Calculated properties

r2SCAN meta-GGA run on Sn on Ga's site with added H near the interface of amorphous Al2O3 on amorphous InGa3Zn2O8, 6.3 Å into the amorphous InGa3Zn2O8 from interface 1 (remark: one site in one model; includes a wider rearrangement of the stack; its depth differs with its charge; not checked against measurements) finished: binding energy (positive if bound) relative to a free H atom (Fermi level at the VBM of amorphous InGa3Zn2O8) = 4.79 eV, binding energy (positive if bound) relative to a free H atom (Fermi level at mid-gap of amorphous InGa3Zn2O8) = 3.94 eV, binding energy (positive if bound) relative to a free H atom (Fermi level at the CBM of amorphous InGa3Zn2O8) = 3.08 eV
HSE06 hybrid DFT run on titanium substituting for zinc together with added hydrogen near the amorphous HfO₂/amorphous InGaZn₄O₇ interface, 2.0 Å into the amorphous InGaZn4O7 from interface 1 (remark: one site in one model; an unsure charge correction; not checked against measurements) finished: binding energy (positive if bound) relative to a free H atom (Fermi level at the VBM of amorphous InGaZn4O7) = 5.40 eV, binding energy (positive if bound) relative to a free H atom (Fermi level at mid-gap of amorphous InGaZn4O7) = 4.16 eV, binding energy (positive if bound) relative to a free H atom (Fermi level at the CBM of amorphous InGaZn4O7) = 2.93 eV
HISS run on an N dangling bond (backed by two Si) with added H near the interface of SiO2 on Si3N4 (model 2), 0.9 Å into the amorphous Si3N4 from interface 2 (remark: one site in one model; a lower structure may be missing; not checked against measurements) finished: binding energy (positive if bound) relative to a free H atom (charge 0 before and after) = 4.96 eV, binding energy (positive if bound) relative to a free H atom (Fermi level at the VBM of amorphous Si3N4) = 4.96 eV, binding energy (positive if bound) relative to a free H atom (Fermi level at mid-gap of amorphous Si3N4) = 3.89 eV, binding energy (positive if bound) relative to a free H atom (Fermi level at the CBM of amorphous Si3N4) = 1.26 eV
HSE06 hybrid DFT run on an O vacancy with added H near the interface of amorphous SiO2 on amorphous InGaZnO4, 2.2 Å into the amorphous InGaZnO4 from interface 1 (remark: one site in one model; the passivant doesn't stay bonded at the defect; includes a wider rearrangement of the stack; its depth differs with its charge; not checked against measurements) finished: binding energy (positive if bound) relative to a free H atom (Fermi level at the CBM of amorphous InGaZnO4) = 2.99 eV
HISS run on O-deficient site (V_O) with added H close to the a-Al₂O₃/a-InGaZnO₄ interface, 5.1 Å into the amorphous Al2O3 from interface 2 (remark: one site in one model; includes a wider rearrangement of the stack; a lower structure may be missing; the passivant doesn't stay bonded at the defect; its depth differs with its charge; not checked against measurements) finished: binding energy (positive if bound) relative to a free H atom (Fermi level at the VBM of amorphous InGaZnO4) = 5.82 eV, binding energy (positive if bound) relative to a free H atom (Fermi level at mid-gap of amorphous InGaZnO4) = 4.04 eV, binding energy (positive if bound) relative to a free H atom (Fermi level at the CBM of amorphous InGaZnO4) = 2.26 eV
HSE06 hybrid DFT run on an O vacancy with added H near the interface of amorphous Al2O3 on amorphous In3GaZn2O8, 2.6 Å into the amorphous In3GaZn2O8 from interface 1 (remark: one site in one model; the defect moves or rebonds away from this site; a lower structure may be missing; the passivant doesn't stay bonded at the defect; not checked against measurements) finished: binding energy (positive if bound) relative to a free H atom (charge +2 before and after) = 2.49 eV
HSE06 hybrid DFT run on a Ge dangling bond (backed by three Ge) with added H near the interface of GeO2 on Ge(001) (model 2), 2.3 Å into the Ge from interface 1 (remark: one site in one model; a lower structure may be missing; not checked against measurements) finished: binding energy (positive if bound) relative to a free H atom (charge 0 before and after) = 3.13 eV, binding energy (positive if bound) relative to a free H atom (Fermi level at the VBM of Ge) = 3.11 eV, binding energy (positive if bound) relative to a free H atom (Fermi level at mid-gap of Ge) = 2.78 eV, binding energy (positive if bound) relative to a free H atom (Fermi level at the CBM of Ge) = 2.44 eV
HISS run on O vacancy with added H near the interface of SiO2 on the polar faces of GaN, 0.7 Å into the amorphous SiO2 from interface 1, the Ga face, (0001), of GaN against SiO2 (remark: one site in one model; not checked against measurements) finished: binding energy (positive if bound) relative to a free H atom (charge +1 before and after) = 3.82 eV, binding energy (positive if bound) relative to a free H atom (charge 0 before and after) = 2.47 eV, binding energy (positive if bound) relative to a free H atom (Fermi level at mid-gap of GaN) = 3.34 eV
HISS run on O-deficient site (V_O) with added H close to the a-HfO₂/a-InGaZnO₄ interface, 1.9 Å into the amorphous HfO2 from interface 1 (remark: one site in one model; includes a wider rearrangement of the stack; a lower structure may be missing; the passivant doesn't stay bonded at the defect; not checked against measurements) finished: binding energy (positive if bound) relative to a free H atom (Fermi level at the VBM of amorphous InGaZnO4) = 7.33 eV, binding energy (positive if bound) relative to a free H atom (Fermi level at mid-gap of amorphous InGaZnO4) = 5.56 eV, binding energy (positive if bound) relative to a free H atom (Fermi level at the CBM of amorphous InGaZnO4) = 3.78 eV
r2SCAN meta-GGA run on Si DB (back bonds: 2 Si, 1 O) + H near the SiO₂/Si(001) interface, 1.3 Å into the Si from interface 1 (remark: one site in one model; a lower structure may be missing; the same calculation in HSE06 missed its lab check) finished: binding energy (positive if bound) relative to a free H atom (charge 0 before and after) = 3.65 eV, binding energy (positive if bound) relative to a free H atom (Fermi level at the VBM of Si) = 3.65 eV, binding energy (positive if bound) relative to a free H atom (Fermi level at mid-gap of Si) = 3.65 eV, binding energy (positive if bound) relative to a free H atom (Fermi level at the CBM of Si) = 3.65 eV
r2SCAN meta-GGA run on Si dangling bond (backed by two Si and one O) with added H near the interface of HfO2/SiO2 on Si(001) (model 2), 0.6 Å into the Si from interface 1, the upper (001) face of Si against SiO2 (remark: one site in one model; a lower structure may be missing; the same calculation in HSE06 missed its lab check) finished: binding energy (positive if bound) relative to a free H atom (charge 0 before and after) = 3.66 eV, binding energy (positive if bound) relative to a free H atom (Fermi level at the VBM of Si) = 3.66 eV, binding energy (positive if bound) relative to a free H atom (Fermi level at mid-gap of Si) = 3.66 eV, binding energy (positive if bound) relative to a free H atom (Fermi level at the CBM of Si) = 3.66 eV
HSE06 hybrid DFT run on an O vacancy with added H near the interface of amorphous HfO2 on amorphous InGa3Zn2O8, 1.0 Å into the amorphous HfO2 from interface 1 (remark: one site in one model; includes a wider rearrangement of the stack; a lower structure may be missing; the passivant doesn't stay bonded at the defect; not checked against measurements) finished: binding energy (positive if bound) relative to a free H atom (Fermi level at the VBM of amorphous InGa3Zn2O8) = 5.38 eV, binding energy (positive if bound) relative to a free H atom (Fermi level at mid-gap of amorphous InGa3Zn2O8) = 3.95 eV, binding energy (positive if bound) relative to a free H atom (Fermi level at the CBM of amorphous InGa3Zn2O8) = 2.52 eV
r2SCAN meta-GGA run on O-deficient site (V_O) with added H close to the a-HfO₂/a-In₂O₃ interface, 2.4 Å into the amorphous In2O3 from interface 1 (remark: one site in one model; a lower structure may be missing; the passivant doesn't stay bonded at the defect; includes a wider rearrangement of the stack; not checked against measurements) finished: binding energy (positive if bound) relative to a free H atom (Fermi level at the VBM of amorphous In2O3) = 4.33 eV, binding energy (positive if bound) relative to a free H atom (Fermi level at mid-gap of amorphous In2O3) = 3.77 eV, binding energy (positive if bound) relative to a free H atom (Fermi level at the CBM of amorphous In2O3) = 3.20 eV
HISS run on complex of added hydrogen and a trivalent silicon center (back-bonded to three C) near the interface in structural model 2 of SiO₂-covered polar-face 4H-SiC, 0.8 Å into the 4H-SiC from interface 1, the Si face, (0001), of 4H-SiC against SiO2 (remark: one site in one model; a lower structure may be missing; the same calculation in HSE06 missed its lab check) finished: binding energy (positive if bound) relative to a free H atom (charge 0 before and after) = 3.83 eV, binding energy (positive if bound) relative to a free H atom (Fermi level at the VBM of 4H-SiC) = 1.76 eV, binding energy (positive if bound) relative to a free H atom (Fermi level at mid-gap of 4H-SiC) = 3.60 eV, binding energy (positive if bound) relative to a free H atom (Fermi level at the CBM of 4H-SiC) = 3.59 eV
HISS run on nitrogen substituting for oxygen together with added hydrogen near the amorphous HfO₂/amorphous In₃GaZn₂O₈ interface, 6.4 Å into the amorphous In3GaZn2O8 from interface 1 (remark: one site in one model; not checked against measurements) finished: binding energy (positive if bound) relative to a free H atom (charge 0 before and after) = 4.15 eV, binding energy (positive if bound) relative to a free H atom (Fermi level at the CBM of amorphous In3GaZn2O8) = 3.36 eV
HSE06 hybrid DFT run on an O vacancy with added H near the interface of amorphous Al2O3 on amorphous InGaZn4O7, 2.2 Å into the amorphous InGaZn4O7 from interface 1 (remark: one site in one model; the passivant doesn't stay bonded at the defect; not checked against measurements) finished: binding energy (positive if bound) relative to a free H atom (charge +1 before and after) = 3.35 eV, binding energy (positive if bound) relative to a free H atom (Fermi level at the CBM of amorphous InGaZn4O7) = 2.51 eV
r2SCAN meta-GGA run on Sn on In's site with added H near the interface of amorphous Al2O3 on bixbyite In2O3(001), 3.7 Å into the bixbyite In2O3 from interface 1 (remark: one site in one model; not checked against measurements) finished: binding energy (positive if bound) relative to a free H atom (Fermi level at the VBM of bixbyite In2O3) = 3.79 eV, binding energy (positive if bound) relative to a free H atom (Fermi level at mid-gap of bixbyite In2O3) = 2.96 eV, binding energy (positive if bound) relative to a free H atom (Fermi level at the CBM of bixbyite In2O3) = 2.12 eV
HSE06 hybrid DFT run on a Si dangling bond (backed by two Si and one Ge) with added H near the interface of HfO2/SiO2 on Si0.75Ge0.25(001) strained to Si, 0.5 Å into the Si0.75Ge0.25 from interface 1, the upper (001) face of Si0.75Ge0.25 against SiO2 (remark: one site in one model; a lower structure may be missing; this method missed its lab check) finished: binding energy (positive if bound) relative to a free H atom (charge 0 before and after) = 3.46 eV, binding energy (positive if bound) relative to a free H atom (Fermi level at the VBM of Si0.75Ge0.25) = 3.46 eV, binding energy (positive if bound) relative to a free H atom (Fermi level at mid-gap of Si0.75Ge0.25) = 3.46 eV, binding energy (positive if bound) relative to a free H atom (Fermi level at the CBM of Si0.75Ge0.25) = 3.12 eV
HISS run on Si dangling bond (backed by three O) with added H near the interface of SiO2 on Si0.75Ge0.25(110) strained to Si, 4.3 Å into the amorphous SiO2 from interface 2 (remark: one site in one model; a lower structure may be missing; the same calculation in HSE06 missed its lab check) finished: binding energy (positive if bound) relative to a free H atom (charge 0 before and after) = 4.32 eV, binding energy (positive if bound) relative to a free H atom (Fermi level at the VBM of Si0.75Ge0.25) = 3.53 eV, binding energy (positive if bound) relative to a free H atom (Fermi level at mid-gap of Si0.75Ge0.25) = 4.11 eV, binding energy (positive if bound) relative to a free H atom (Fermi level at the CBM of Si0.75Ge0.25) = 4.32 eV
r2SCAN meta-GGA run on near-interfacial N_Si defect with H incorporated in Al₂O₃-on-Si(001), 3.5 Å into the Si from interface 1, the upper (001) face of Si against Al2O3 (remark: one site in one model; includes a wider rearrangement of the stack; the passivant doesn't stay bonded at the defect; not checked against measurements) finished: binding energy (positive if bound) relative to a free H atom (Fermi level at the VBM of Si) = 2.75 eV
HISS run on N dangling bond (backed by two Al and one Ga) with added H near the interface of SiO2 on the polar faces of Al0.25Ga0.75N, 1.0 Å into the Al0.25Ga0.75N from interface 2, the N face, (000-1), of Al0.25Ga0.75N against SiO2 (remark: one site in one model; a lower structure may be missing; not checked against measurements) finished: binding energy (positive if bound) relative to a free H atom (charge 0 before and after) = 4.87 eV, binding energy (positive if bound) relative to a free H atom (Fermi level at the VBM of Al0.25Ga0.75N) = 4.87 eV, binding energy (positive if bound) relative to a free H atom (Fermi level at mid-gap of Al0.25Ga0.75N) = 4.79 eV, binding energy (positive if bound) relative to a free H atom (Fermi level at the CBM of Al0.25Ga0.75N) = 2.49 eV